Formula; System; Functional; Remark; ETS − E(gas-phase reactant) [eV]; ETS(covered) − ETS(clean), both relative to the gas phase [eV]
reaction AlH3(N(CH3)3)* → AlH2(N(CH3)3)* + H* on Mo(110) precovered with 3.6 N(CH3)2 per nm²; lateral cell area: 1.12 nm²; optB88-vdW//rev-vdW-DF2; "the same calculation in rev-vdW-DF2 missed its lab check on clean surfaces' barriers; the layer rearranges into a higher form than its reference, and a lower one may exist"; -2.15; 1.18